Relaxed structures from a DFT study of N on Sb's site in GaAlSb2 (P-4m2)

They can include metastable forms and reference structures, such as a clean host or a free molecule. Learned potentials proposed many of the starting structures, and made any amorphous part.

A periodic cell (Al12Ga12NSb23), relaxed in r2SCAN+rVV10:
48
Lattice="-4.3383 -8.6766 -6.1288 4.3383 -8.6766 6.1288 -8.6766 4.3383 6.1288" pbc="T T T"
Al -5.953 -6.505 -3.428
Al -2.678 -6.527 -3.447
Al -2.166 -10.894 -3.019
Sb -6.42 -8.572 -1.672
Sb -2.258 -8.602 -1.667
Sb -6.418 -4.442 -1.667
Sb -2.257 -4.435 -1.666
Sb -2.083 -13.07 -1.404
Ga -8.626 -8.628 -0.093
Ga -8.621 -4.372 -0.099
Ga -4.343 -8.703 -0.02
Ga -4.355 -4.353 -0.006
Ga 0.008 -16.94 0.337
Ga 0.024 -13.43 0.339
Sb -4.295 -10.856 1.529
Sb 0.06 -10.927 1.537
Sb -8.696 -6.508 1.497
Sb -4.383 -6.544 1.539
Sb -0.013 -6.508 1.499
Sb -8.856 -2.216 1.483
Sb -4.403 -2.177 1.523
Sb -0.029 -2.084 1.528
N 0.018 -15.189 1.591
Al -6.639 -2.189 3.037
Al -6.473 -10.849 3.077
Al -2.113 -10.844 3.085
Al -6.575 -6.571 3.118
Al -2.189 -6.504 3.058
Al -2.208 -2.163 3.078
Sb -2.162 -8.664 4.615
Sb -6.513 -4.354 4.59
Sb -2.169 -4.34 4.609
Sb -6.513 -0.004 4.565
Sb -6.585 -12.948 4.712
Sb -6.576 -8.756 4.722
Sb 2.236 -8.571 4.734
Ga -8.729 -4.361 6.05
Ga -4.337 -8.686 6.147
Ga 0.008 -4.363 6.144
Ga -4.341 -4.33 6.145
Ga -8.726 0.02 6.055
Ga -0.013 -8.632 6.18
Sb -4.293 -2.121 7.615
Sb -4.278 -6.499 7.68
Sb 0.189 -6.479 7.728
Al -6.487 -2.139 9.186
Al -2.098 -6.451 9.253
Al -6.439 -6.449 9.285

A periodic cell (Al12Ga12NSb23, charge +2), relaxed in r2SCAN+rVV10 with forces of up to 0.19 eV/Å left:
48
Lattice="-4.3383 -8.6766 -6.1288 4.3383 -8.6766 6.1288 -8.6766 4.3383 6.1288" pbc="T T T"
Ga -4.275 -8.495 -5.599
N -4.145 -7.332 -3.86
Al -2.508 -6.38 -3.492
Al -2.323 -10.871 -3.279
Al -5.896 -6.799 -3.189
Sb -2.903 -8.541 -2.118
Sb -6.377 -4.513 -1.698
Sb -2.272 -4.373 -1.691
Sb -2.193 -12.874 -1.512
Sb -6.666 -8.74 -1.542
Ga -8.586 -4.37 -0.164
Ga -4.534 -8.693 -0.006
Ga -4.354 -4.311 -0.037
Ga -4.32 -13.057 0.088
Sb -0.187 -2.312 1.413
Sb -8.782 -2.199 1.406
Sb -4.307 -10.845 1.526
Sb -8.723 -6.454 1.475
Sb -4.341 -6.502 1.465
Sb -4.414 -2.188 1.516
Sb 0.002 -6.39 1.586
Sb 0.118 -10.804 1.71
Al -6.531 -6.474 2.992
Al -6.628 -2.113 3.012
Al -2.164 -10.882 3.114
Al -6.502 -10.838 3.083
Al -2.215 -6.561 3.077
Al -2.257 -2.26 3.101
Sb -6.452 -4.298 4.529
Sb -6.526 0.041 4.541
Sb -2.116 -8.701 4.633
Sb -6.383 -8.625 4.574
Sb -2.132 -4.407 4.638
Sb -6.584 -12.915 4.752
Sb 2.296 -8.511 4.851
Ga -8.592 -8.152 5.839
Ga -8.752 -0.089 5.921
Ga -4.261 -8.624 6.179
Ga 0.014 -8.635 6.213
Ga -4.294 -4.316 6.155
Ga -4.449 0.023 6.155
Ga -8.197 -4.271 6.446
Sb -4.209 -6.455 7.696
Sb -4.332 -2.14 7.662
Sb 0.293 -6.511 7.768
Al -2.021 -6.388 9.264
Al -6.44 -2.104 9.275
Al -6.289 -6.359 9.367

A periodic cell (Al12Ga12NSb23, charge -2), relaxed in r2SCAN+rVV10 with forces of up to 0.22 eV/Å left:
48
Lattice="-4.3383 -8.6766 -6.1288 4.3383 -8.6766 6.1288 -8.6766 4.3383 6.1288" pbc="T T T"
Ga -4.459 -8.481 -5.637
N -4.535 -7.179 -4.205
Al -2.932 -6.344 -3.739
Al -6.094 -6.792 -3.303
Al -2.159 -10.881 -2.944
Sb -2.264 -8.483 -1.741
Sb -6.43 -4.518 -1.696
Sb -2.283 -4.415 -1.736
Sb -6.536 -8.74 -1.506
Sb -1.869 -13.011 -1.295
Ga -0.116 -8.593 -0.113
Ga -8.646 -4.369 -0.117
Ga -0.112 -4.357 -0.09
Ga -4.34 -4.342 -0.063
Ga -4.202 -13.058 -0.003
Ga -4.302 -8.728 -0.04
Sb -4.298 -10.88 1.536
Sb 0.077 -10.702 1.499
Sb -8.711 -6.497 1.502
Sb -4.324 -6.513 1.475
Sb 0.027 -6.485 1.525
Sb -8.901 -2.215 1.472
Sb -4.414 -2.196 1.517
Sb -0.024 -2.235 1.58
Al -2.085 -10.905 3.046
Al -6.501 -6.451 3.007
Al -6.658 -2.145 3.009
Al -6.476 -10.83 3.105
Al -2.167 -6.54 3.053
Al -2.224 -2.247 3.105
Al 2.201 -10.724 3.152
Al 2.192 -6.422 3.175
Sb -6.462 -8.597 4.549
Sb -2.139 -8.721 4.593
Sb -6.528 -4.294 4.581
Sb -6.544 0.021 4.58
Sb -2.126 -4.407 4.65
Sb -6.656 -12.932 4.759
Sb 2.235 -8.583 4.78
Ga -4.316 -8.705 6.098
Ga -4.34 -4.35 6.141
Ga -4.371 -0.025 6.148
Ga -0.021 -8.65 6.181
Ga -8.088 -8.859 6.7
Sb -4.307 -6.516 7.675
Sb 0.13 -6.507 7.741
Sb -4.338 -2.189 7.691
Al -2.136 -6.41 9.265

A periodic cell (Al12Ga12NSb23, charge -4), relaxed in r2SCAN+rVV10 with forces of up to 0.29 eV/Å left:
48
Lattice="-4.3383 -8.6766 -6.1288 4.3383 -8.6766 6.1288 -8.6766 4.3383 6.1288" pbc="T T T"
Ga -4.113 -8.356 -5.26
Al -5.597 -6.559 -3.72
Al -2.602 -6.313 -3.548
Al -2.22 -10.885 -2.997
Sb -6.58 -8.5 -1.779
Sb -6.458 -4.522 -1.751
Sb -2.355 -8.506 -1.736
Sb -2.196 -4.364 -1.623
Sb -2.076 -13.018 -1.342
Ga -8.649 -4.418 -0.179
Ga -4.48 -8.71 -0.125
Ga -0.177 -8.583 -0.082
Ga -4.389 -4.352 -0.09
Ga -8.559 -8.782 0.016
Ga 0.121 -13.041 0.351
Sb -8.809 -2.228 1.434
Sb -4.402 -10.839 1.518
Sb -8.756 -6.534 1.501
Sb -4.416 -6.538 1.482
Sb -4.403 -2.222 1.51
Sb 0.003 -10.7 1.567
Sb -0.007 -6.483 1.558
Sb -0.056 -2.317 1.578
N 0.222 -14.264 1.81
Al -2.237 -6.494 3.046
Al -6.619 -2.17 3.029
Al -6.538 -10.958 3.124
Al -2.198 -10.873 3.08
Al -6.592 -6.533 3.059
Al -2.219 -2.193 3.115
Al 2.188 -10.703 3.19
Al 2.142 -6.555 3.242
Sb -6.565 -8.716 4.628
Sb -2.14 -8.668 4.603
Sb -6.59 -4.345 4.601
Sb -6.476 -0.02 4.605
Sb -6.645 -13.072 4.693
Sb -2.233 -4.364 4.67
Sb 2.401 -8.641 4.894
Ga -4.334 -8.695 6.102
Ga -8.71 -0.032 6.074
Ga 0.068 -8.669 6.155
Ga -4.423 -4.391 6.202
Ga -0.015 -4.426 6.216
Sb -4.332 -6.563 7.71
Sb 0.258 -6.568 7.767
Sb -4.424 -2.245 7.755
Al -2.041 -6.482 9.185

A periodic cell (Al12Ga12NSb23, charge -4, atomic moments summing to 0.8 μB), relaxed in r2SCAN+rVV10 with forces of up to 0.33 eV/Å left:
48
Lattice="-4.3383 -8.6766 -6.1288 4.3383 -8.6766 6.1288 -8.6766 4.3383 6.1288" pbc="T T T"
Ga -4.3 -8.315 -5.282
Al -5.799 -6.486 -3.627
Al -2.847 -6.462 -3.62
Al -2.198 -10.923 -3.048
Sb -6.45 -8.552 -1.772
Sb -2.262 -8.548 -1.79
Sb -6.478 -4.481 -1.688
Sb -2.196 -4.511 -1.668
Sb -2.081 -13.056 -1.419
Ga -8.554 -8.72 -0.068
Ga -4.345 -8.718 -0.127
Ga -0.153 -8.68 -0.105
Ga -8.655 -4.357 -0.117
Ga -4.349 -4.354 -0.094
Ga 0.01 -13.05 0.334
Sb -4.352 -10.851 1.51
Sb 0.027 -6.572 1.53
Sb -8.7 -6.53 1.483
Sb -4.371 -6.546 1.477
Sb -0.005 -2.328 1.488
Sb -8.871 -2.226 1.515
Sb -4.374 -2.212 1.494
Sb 0.054 -10.731 1.565
N 0.013 -14.251 1.817
Al -2.19 -6.53 3.039
Al -6.602 -2.187 3.004
Al -2.155 -2.209 3.048
Al -6.504 -10.932 3.13
Al -2.148 -10.874 3.07
Al -6.545 -6.557 3.071
Al 2.2 -10.818 3.204
Al 2.175 -6.606 3.178
Sb -2.154 -8.69 4.615
Sb -6.546 -4.354 4.596
Sb -2.206 -4.368 4.622
Sb -6.48 -0.028 4.573
Sb -6.573 -8.722 4.675
Sb -6.657 -13.034 4.751
Sb 2.392 -8.698 4.82
Ga -4.336 -8.718 6.148
Ga 0.077 -8.674 6.117
Ga 0.002 -4.396 6.147
Ga -8.722 -0.115 6.058
Ga -4.379 -4.375 6.18
Sb -4.301 -6.547 7.711
Sb 0.218 -6.532 7.702
Sb -4.353 -2.194 7.693
Al -2.047 -6.452 9.23

A periodic cell (Al12Ga12NSb23, charge -3, atomic moments summing to 0.4 μB), relaxed in r2SCAN+rVV10 with forces of up to 0.31 eV/Å left:
48
Lattice="-4.3383 -8.6766 -6.1288 4.3383 -8.6766 6.1288 -8.6766 4.3383 6.1288" pbc="T T T"
Ga -4.486 -8.561 -5.662
N -4.617 -7.286 -4.218
Al -3.111 -6.29 -3.844
Al -6.145 -6.818 -3.293
Al -2.134 -10.83 -2.872
Sb -2.225 -4.486 -1.815
Sb -2.224 -8.427 -1.706
Sb -6.425 -4.534 -1.687
Sb -6.536 -8.751 -1.476
Sb -1.891 -13.014 -1.306
Ga -0.103 -8.597 -0.069
Ga -8.628 -4.343 -0.075
Ga -4.266 -4.348 -0.125
Ga -0.149 -4.314 -0.074
Ga -4.207 -13.055 0.014
Ga -4.278 -8.72 -0.034
Sb -4.294 -10.874 1.548
Sb 0.077 -10.745 1.505
Sb -8.706 -6.491 1.537
Sb -4.301 -6.495 1.47
Sb 0.052 -6.464 1.535
Sb -8.941 -2.204 1.521
Sb -4.379 -2.216 1.505
Sb 0.034 -2.251 1.637
Al -6.469 -6.447 3.005
Al -6.643 -2.146 2.996
Al -2.077 -10.925 3.056
Al -6.47 -10.826 3.122
Al -2.146 -6.551 3.056
Al -2.196 -2.241 3.106
Al 2.191 -10.772 3.155
Al 2.193 -6.439 3.185
Sb -6.451 -8.584 4.546
Sb -2.151 -8.736 4.602
Sb -2.121 -4.408 4.65
Sb -6.526 -4.291 4.588
Sb -6.544 0.005 4.606
Sb -6.646 -12.936 4.776
Sb 2.22 -8.621 4.764
Ga -4.324 -8.716 6.126
Ga -4.334 -4.352 6.145
Ga -0.026 -8.668 6.181
Ga -4.373 -0.018 6.173
Ga -8.238 -8.885 6.572
Sb -4.308 -6.514 7.686
Sb 0.097 -6.519 7.739
Sb -4.331 -2.193 7.707
Al -2.145 -6.423 9.291

A periodic cell (Al12Ga12NSb23, charge -1, atomic moments summing to 0.5 μB), relaxed in r2SCAN+rVV10 with forces of up to 0.12 eV/Å left:
48
Lattice="-4.3383 -8.6766 -6.1288 4.3383 -8.6766 6.1288 -8.6766 4.3383 6.1288" pbc="T T T"
Ga -4.321 -8.261 -5.702
Al -5.966 -6.492 -3.415
Al -2.693 -6.522 -3.43
Al -2.18 -10.897 -3.025
Sb -6.434 -8.577 -1.672
Sb -2.25 -8.601 -1.66
Sb -6.435 -4.438 -1.664
Sb -2.244 -4.43 -1.656
Sb -2.054 -13.051 -1.392
Ga -0.063 -8.682 -0.064
Ga -8.633 -8.64 -0.096
Ga -8.643 -4.365 -0.106
Ga -0.059 -4.338 -0.058
Ga -4.347 -8.706 -0.024
Ga -4.354 -4.343 -0.017
Ga 0.009 -13.418 0.432
Sb -4.318 -10.856 1.537
Sb 0.047 -10.897 1.519
Sb -8.704 -6.51 1.491
Sb -4.391 -6.537 1.531
Sb -0.01 -6.512 1.507
Sb -8.868 -2.213 1.487
Sb -4.395 -2.169 1.519
Sb -0.011 -2.113 1.497
N 0.007 -15.176 1.63
Al -6.636 -2.183 3.022
Al -6.495 -10.85 3.098
Al -2.116 -10.839 3.075
Al 2.206 -10.781 3.149
Al -6.579 -6.574 3.112
Al -2.195 -6.507 3.054
Al 2.181 -6.479 3.084
Al -2.182 -2.171 3.063
Sb -2.17 -8.665 4.621
Sb -6.529 -4.35 4.583
Sb -2.174 -4.342 4.613
Sb -6.527 -0.004 4.564
Sb -6.617 -12.968 4.715
Sb -6.625 -8.74 4.726
Sb 2.28 -8.589 4.743
Ga -4.366 -8.691 6.129
Ga 0.02 -4.363 6.137
Ga -4.353 -4.338 6.142
Ga 0.013 -8.63 6.155
Sb -4.312 -2.13 7.622
Sb -4.301 -6.51 7.677
Sb 0.182 -6.484 7.729
Al -2.107 -6.448 9.242

A periodic cell (Al12Ga12NSb23), relaxed in r2SCAN+rVV10 with forces of up to 0.20 eV/Å left:
48
Lattice="-4.3383 -8.6766 -6.1288 4.3383 -8.6766 6.1288 -8.6766 4.3383 6.1288" pbc="T T T"
Al -2.756 -6.389 -3.367
Al -5.973 -6.354 -3.344
Al -2.151 -10.898 -2.979
Sb -2.303 -8.568 -1.683
Sb -6.428 -8.52 -1.688
Sb -6.509 -4.36 -1.577
Sb -2.257 -4.389 -1.594
Sb -2.091 -13.072 -1.368
Ga -0.106 -8.687 -0.111
Ga -8.632 -8.632 -0.123
Ga -0.058 -4.417 -0.075
Ga -4.368 -8.705 -0.016
Ga -8.662 -4.343 0.005
Ga -4.393 -4.34 0.01
Ga -0.032 -13.376 0.465
Sb -0.02 -10.871 1.492
Sb -4.333 -10.85 1.54
Sb -0.035 -6.556 1.508
Sb -8.717 -6.535 1.506
Sb -4.417 -6.541 1.541
Sb -8.942 -2.18 1.535
Sb -4.448 -2.174 1.533
Sb -0.038 -2.298 1.592
N -0.03 -14.783 1.868
Al -6.688 -2.208 3.033
Al -6.532 -10.828 3.06
Al -2.149 -10.813 3.1
Al -6.599 -6.615 3.132
Al -2.222 -6.48 3.052
Al -2.264 -2.122 3.084
Sb -6.467 -13.05 4.546
Sb -2.193 -8.634 4.616
Sb 2.114 -8.645 4.58
Sb -6.557 -4.379 4.577
Sb -2.2 -4.313 4.6
Sb -6.532 -0.033 4.558
Sb -6.66 -8.779 4.757
Ga -8.677 3.934 5.898
Ga -4.381 -8.709 6.12
Ga -4.379 -4.35 6.121
Ga -0.028 -4.353 6.137
Ga -0.038 -8.655 6.168
Sb -4.304 -6.527 7.643
Sb -4.327 -2.129 7.58
Sb 0.225 -6.492 7.68
Al -2.06 -6.56 9.129
Al -6.509 -6.512 9.181
Al -6.495 -2.102 9.166

A periodic cell (Al12Ga12NSb23, charge -2), relaxed in r2SCAN+rVV10 with forces of up to 0.38 eV/Å left:
48
Lattice="-4.3383 -8.6766 -6.1288 4.3383 -8.6766 6.1288 -8.6766 4.3383 6.1288" pbc="T T T"
Ga -4.456 -8.468 -5.664
N -4.515 -7.109 -4.272
Al -2.881 -6.438 -3.659
Al -6.079 -6.776 -3.33
Al -2.166 -10.904 -2.966
Sb -2.265 -8.52 -1.728
Sb -6.423 -4.515 -1.712
Sb -2.277 -4.423 -1.739
Sb -6.537 -8.727 -1.533
Sb -1.875 -13.017 -1.303
Ga -0.101 -8.593 -0.114
Ga -8.643 -4.371 -0.137
Ga -4.338 -4.345 -0.071
Ga -0.107 -4.347 -0.101
Ga -4.211 -13.068 -0.025
Ga -4.323 -8.736 -0.044
Sb -4.303 -10.891 1.523
Sb 0.064 -10.72 1.478
Sb -8.712 -6.493 1.487
Sb -4.331 -6.52 1.465
Sb 0.018 -6.478 1.51
Sb -8.895 -2.218 1.457
Sb -4.412 -2.194 1.503
Sb -0.028 -2.22 1.563
Al -2.089 -10.897 3.034
Al -6.507 -6.465 3.001
Al -2.173 -6.544 3.043
Al -6.655 -2.147 2.997
Al -6.478 -10.825 3.092
Al 2.19 -10.732 3.131
Al -2.224 -2.243 3.092
Al 2.185 -6.418 3.157
Sb -6.486 -8.607 4.55
Sb -2.149 -8.722 4.586
Sb -2.134 -4.406 4.634
Sb -6.528 -4.298 4.565
Sb -6.541 0.022 4.562
Sb -6.655 -12.931 4.74
Sb 2.232 -8.586 4.756
Ga -4.332 -8.699 6.085
Ga -4.343 -4.35 6.131
Ga -4.369 -0.02 6.13
Ga -0.023 -8.65 6.165
Ga -8.075 -8.93 6.761
Sb -4.312 -6.516 7.664
Sb 0.133 -6.51 7.729
Sb -4.338 -2.186 7.674
Al -2.136 -6.409 9.248

A periodic cell (Al12Ga12NSb23, charge -2), relaxed in r2SCAN+rVV10 with forces of up to 0.25 eV/Å left:
48
Lattice="-4.3383 -8.6766 -6.1288 4.3383 -8.6766 6.1288 -8.6766 4.3383 6.1288" pbc="T T T"
N -4.358 -6.841 -3.878
Al -2.343 -10.805 -3.2
Al -6.004 -6.647 -3.098
Al -2.706 -6.592 -3.118
Sb -2.196 -12.945 -1.651
Sb -2.211 -8.706 -1.552
Sb -6.466 -4.439 -1.559
Sb -2.206 -4.365 -1.597
Sb -6.511 -8.737 -1.513
Ga -8.711 -4.31 -0.079
Ga -4.258 -13.066 0.02
Ga -0.031 -8.796 -0.024
Ga -4.347 -8.731 0.019
Ga -4.326 -4.26 -0.006
Ga -0.066 -4.325 0.047
Ga 0.018 -15.617 0.309
Sb -0.119 -2.008 1.346
Sb 0.11 -11.013 1.505
Sb -4.267 -10.892 1.542
Sb -0.027 -6.59 1.48
Sb -8.735 -6.474 1.484
Sb -4.312 -6.487 1.469
Sb -8.953 -2.19 1.56
Sb -4.402 -2.146 1.587
Al -6.508 -6.394 2.954
Al -6.673 -2.109 3.043
Al -6.45 -10.862 3.062
Al -2.071 -10.923 3.073
Al -2.175 -6.57 3.079
Al 2.118 -6.543 3.069
Al -2.126 -2.237 3.059
Sb -6.414 -8.571 4.444
Sb -2.133 -8.738 4.642
Sb -2.125 -4.393 4.623
Sb -6.522 -4.291 4.585
Sb -6.556 0.052 4.607
Sb -6.699 -12.862 4.794
Sb 2.343 -8.537 4.818
Ga -8.62 -8.803 5.856
Ga -4.355 -8.704 6.148
Ga -4.321 -4.33 6.119
Ga -4.364 -0.002 6.121
Ga 0.051 -8.629 6.183
Sb -4.251 -6.488 7.668
Sb -4.337 -2.167 7.668
Sb 0.222 -6.488 7.785
Al -6.401 -6.411 9.292
Al -2.087 -6.365 9.292

A periodic cell (Al24Ga24NSb47), relaxed in r2SCAN+rVV10:
96
Lattice="8.6766 0 -12.2576 4.3383 13.0149 -6.1288 8.6766 4.3383 12.2576" pbc="T T T"
Al 10.827 6.452 -15.277
Al 10.842 10.854 -15.303
Sb 10.93 13.117 -13.908
Sb 15.11 13.134 -13.906
Sb 10.852 8.663 -13.775
Ga 13.028 8.665 -12.252
Ga 13.021 13.01 -12.287
Ga 8.67 8.608 -12.245
Ga 8.681 3.913 -11.952
Ga 8.679 0.425 -11.944
N 8.681 2.171 -10.674
Sb 8.688 6.372 -10.723
Sb 13.041 6.492 -10.733
Sb 13.015 10.85 -10.749
Sb 8.679 10.857 -10.746
Sb 17.379 15.218 -10.704
Al 7.051 2.171 -9.563
Al 10.314 2.166 -9.57
Al 6.523 6.51 -9.179
Al 10.861 6.489 -9.183
Al 10.848 10.844 -9.201
Al 6.486 10.909 -9.151
Al 15.184 10.857 -9.203
Sb 6.604 4.246 -7.786
Sb 10.767 4.228 -7.793
Sb 10.854 8.673 -7.658
Sb 15.195 8.682 -7.665
Sb 6.517 8.7 -7.647
Sb 10.858 13.007 -7.643
Sb 15.183 13.016 -7.642
Sb 6.442 13.094 -7.546
Ga 4.391 0.034 -6.205
Ga 4.401 4.324 -6.216
Ga 8.69 4.347 -6.158
Ga 12.958 4.285 -6.215
Ga 8.69 8.685 -6.122
Ga 13.027 8.673 -6.131
Ga 4.332 8.758 -6.121
Ga 8.682 13.036 -6.129
Ga 13.025 12.996 -6.097
Ga 17.348 13.024 -6.107
Sb 12.984 6.466 -4.661
Sb 4.36 2.178 -4.624
Sb 8.694 2.17 -4.626
Sb 4.341 6.507 -4.621
Sb 8.675 6.503 -4.616
Sb 13.059 10.813 -4.558
Sb 17.363 10.834 -4.597
Sb 8.677 10.857 -4.604
Sb 4.338 10.985 -4.585
Sb 12.936 15.181 -4.594
Sb 17.337 15.201 -4.595
Al 2.185 2.168 -3.067
Al 6.536 2.164 -3.068
Al 10.85 2.174 -3.059
Al 6.507 6.504 -3.072
Al 10.844 6.504 -3.075
Al 15.152 6.494 -3.084
Al 10.853 10.844 -3.064
Al 15.143 15.176 -3.072
Al 15.242 10.787 -2.986
Al 6.509 10.868 -3.043
Sb 6.511 4.334 -1.523
Sb 10.851 4.343 -1.518
Sb 6.516 8.676 -1.528
Sb 10.858 8.673 -1.529
Sb 10.83 13.026 -1.531
Sb 15.174 13.005 -1.514
Sb 2.107 4.261 -1.421
Sb 15.258 4.429 -1.408
Sb 15.256 8.58 -1.421
Ga 8.625 13.097 -0.062
Ga 4.343 4.311 0.003
Ga 8.682 4.339 0.008
Ga 13.018 4.37 0.01
Ga 8.691 8.683 -0.003
Ga 13.022 8.66 0.003
Ga 12.998 13.025 0.012
Sb 4.138 2.166 1.541
Sb 8.766 6.515 1.528
Sb 13.227 6.517 1.545
Sb 13.027 10.847 1.519
Sb 8.647 10.898 1.468
Sb 13.018 15.207 1.529
Al 6.559 6.513 3.047
Al 10.832 10.886 3.026
Al 6.38 2.17 3.053
Al 10.981 6.523 3.054
Al 10.893 15.253 3.132
Sb 6.499 4.34 4.584
Sb 10.856 4.347 4.583
Sb 10.859 8.704 4.576
Sb 10.837 13.039 4.61
Ga 8.678 4.35 6.114
Ga 8.69 8.671 6.119
Sb 8.674 6.507 7.654

A periodic cell (Al24Ga24NSb47, charge -2), relaxed in r2SCAN+rVV10 with forces of up to 0.16 eV/Å left:
96
Lattice="8.6766 0 -12.2576 4.3383 13.0149 -6.1288 8.6766 4.3383 12.2576" pbc="T T T"
Al 10.82 10.824 -15.265
Sb 15.106 13.275 -13.981
Sb 10.826 8.661 -13.744
Sb 10.836 13.001 -13.748
Ga 13.071 13.009 -12.313
Ga 13.017 8.677 -12.229
Ga 8.647 8.755 -12.198
Ga 8.539 0.206 -11.788
Ga 9.092 4.139 -11.79
Sb 13.011 6.502 -10.718
Sb 8.7 6.594 -10.728
Sb 8.635 10.929 -10.654
Sb 13.013 10.87 -10.73
Sb 17.35 15.208 -10.724
N 8.445 1.476 -10.35
Al 9.998 2.404 -9.931
Al 6.908 1.889 -9.446
Al 6.543 6.5 -9.19
Al 10.849 10.885 -9.167
Al 15.178 10.852 -9.18
Al 10.831 6.556 -9.144
Al 6.447 10.949 -9.083
Sb 6.597 4.187 -7.829
Sb 10.733 4.23 -7.846
Sb 6.513 8.695 -7.65
Sb 10.88 8.726 -7.605
Sb 15.191 8.685 -7.628
Sb 10.831 13.043 -7.607
Sb 15.161 13.034 -7.641
Sb 6.347 13.111 -7.458
Ga 4.424 4.293 -6.225
Ga 12.901 4.305 -6.216
Ga 8.677 4.36 -6.191
Ga 4.334 0.037 -6.103
Ga 4.348 8.708 -6.131
Ga 8.681 8.721 -6.109
Ga 13.036 8.692 -6.061
Ga 13.011 13.011 -6.074
Ga 17.327 13.033 -6.105
Ga 8.632 13.078 -6.1
Sb 4.387 6.495 -4.675
Sb 4.329 2.195 -4.577
Sb 8.669 2.179 -4.643
Sb 8.676 6.517 -4.625
Sb 13.016 6.472 -4.602
Sb 8.653 10.883 -4.575
Sb 17.351 10.858 -4.58
Sb 12.906 15.201 -4.57
Sb 17.315 15.199 -4.574
Sb 4.326 10.816 -4.532
Sb 13.079 10.841 -4.503
Al 6.531 2.188 -3.057
Al 10.822 2.185 -3.078
Al 2.215 6.528 -3.108
Al 6.517 6.542 -3.07
Al 10.839 6.524 -3.067
Al 2.164 2.196 -2.996
Al 15.179 6.547 -2.976
Al 6.496 10.929 -2.976
Al 10.843 10.86 -3.043
Al 15.115 15.192 -3.049
Al 15.261 10.76 -2.91
Sb 10.832 4.346 -1.522
Sb 2.192 4.414 -1.547
Sb 6.527 4.369 -1.522
Sb 6.52 8.703 -1.501
Sb 10.896 8.681 -1.497
Sb 10.796 13.042 -1.507
Sb 15.171 13.029 -1.495
Sb 15.233 4.391 -1.395
Sb 15.451 8.614 -1.286
Ga 8.538 13.075 -0.084
Ga 4.348 4.327 -0.021
Ga 8.677 4.349 0.016
Ga 12.99 4.356 0.008
Ga 13.119 8.647 0.002
Ga 8.702 8.685 0.018
Ga 12.986 13.029 0.024
Sb 13.022 10.84 1.533
Sb 8.646 10.9 1.491
Sb 4.046 2.209 1.557
Sb 8.735 6.516 1.554
Sb 13.165 6.488 1.564
Sb 13 15.208 1.555
Al 6.314 2.182 3.048
Al 10.826 10.877 3.045
Al 6.521 6.522 3.066
Al 10.943 6.511 3.075
Al 10.845 15.249 3.125
Sb 6.465 4.345 4.602
Sb 10.827 4.35 4.633
Sb 10.852 8.697 4.6
Sb 10.829 13.036 4.619
Ga 8.637 4.36 6.146
Ga 8.688 8.677 6.156
Sb 8.665 6.515 7.698

A periodic cell (Al24Ga24NSb47, charge -1, atomic moments summing to 0.5 μB), relaxed in r2SCAN+rVV10:
96
Lattice="8.6766 0 -12.2576 4.3383 13.0149 -6.1288 8.6766 4.3383 12.2576" pbc="T T T"
Al 10.856 10.854 -15.302
Sb 10.92 13.115 -13.895
Sb 15.127 13.129 -13.891
Sb 10.847 8.665 -13.772
Ga 13.024 13.01 -12.287
Ga 8.676 8.626 -12.226
Ga 13.024 8.664 -12.249
Ga 8.687 0.427 -11.891
Ga 8.687 3.887 -11.891
Sb 8.691 6.395 -10.741
Sb 13.036 6.491 -10.729
Sb 8.681 10.871 -10.74
Sb 13.016 10.85 -10.742
Sb 17.383 15.215 -10.703
N 8.684 2.155 -10.631
Al 7.064 2.162 -9.532
Al 10.304 2.157 -9.539
Al 6.541 6.512 -9.18
Al 10.847 6.492 -9.183
Al 10.846 10.847 -9.192
Al 15.187 10.854 -9.197
Al 6.497 10.913 -9.145
Sb 6.593 4.246 -7.779
Sb 10.78 4.229 -7.784
Sb 15.196 8.679 -7.655
Sb 6.511 8.699 -7.645
Sb 10.855 8.674 -7.65
Sb 10.849 13.013 -7.638
Sb 15.187 13.017 -7.639
Sb 6.425 13.083 -7.542
Ga 4.398 0.036 -6.191
Ga 4.407 4.325 -6.205
Ga 8.69 4.349 -6.164
Ga 12.957 4.294 -6.205
Ga 4.339 8.741 -6.102
Ga 8.684 8.689 -6.119
Ga 13.024 8.674 -6.119
Ga 8.665 13.047 -6.129
Ga 13.02 13.004 -6.1
Ga 17.358 13.025 -6.105
Sb 4.357 2.182 -4.617
Sb 8.695 2.173 -4.624
Sb 4.34 6.497 -4.613
Sb 8.675 6.503 -4.613
Sb 12.999 6.47 -4.644
Sb 13.059 10.824 -4.56
Sb 17.368 10.836 -4.592
Sb 8.675 10.864 -4.6
Sb 4.342 10.964 -4.598
Sb 12.942 15.185 -4.588
Sb 17.345 15.204 -4.591
Al 6.534 2.167 -3.068
Al 10.853 2.175 -3.06
Al 6.506 6.501 -3.066
Al 10.847 6.506 -3.072
Al 15.163 6.497 -3.059
Al 10.853 10.846 -3.062
Al 15.151 15.179 -3.068
Al 2.189 2.174 -3.047
Al 2.16 6.449 -3.014
Al 15.239 10.787 -2.986
Al 6.501 10.867 -3.041
Sb 6.51 4.333 -1.513
Sb 10.861 4.345 -1.514
Sb 6.519 8.677 -1.522
Sb 10.866 8.673 -1.52
Sb 10.836 13.027 -1.524
Sb 15.186 13.009 -1.512
Sb 2.088 4.279 -1.416
Sb 15.283 4.414 -1.404
Sb 15.283 8.599 -1.422
Ga 4.325 4.308 0
Ga 8.687 4.339 0.008
Ga 13.039 4.375 0.007
Ga 8.693 8.678 0.001
Ga 13.048 8.658 -0.004
Ga 13.011 13.023 0.015
Ga 8.63 13.086 -0.049
Sb 8.768 6.513 1.536
Sb 13.035 10.844 1.524
Sb 8.657 10.887 1.482
Sb 13.025 15.204 1.536
Sb 4.13 2.169 1.557
Sb 13.24 6.517 1.555
Al 6.556 6.513 3.05
Al 10.841 10.882 3.035
Al 6.38 2.173 3.055
Al 10.991 6.522 3.053
Al 10.892 15.255 3.135
Sb 6.503 4.342 4.593
Sb 10.865 4.348 4.589
Sb 10.865 8.701 4.581
Sb 10.849 13.037 4.614
Ga 8.686 4.35 6.12
Ga 8.695 8.67 6.126
Sb 8.68 6.507 7.664
